{"formula": "rock-salt TmTe", "sg": "Fm-3m", "case": "4f electrons in the valence", "xc": "LDA+U", "net spin moment [μB/atom]": 0.50}